Simulation summary

At the r2SCAN level, Zr2Pd on SiGe(001) shows an energy per unit interface area of -0.82 J/m2.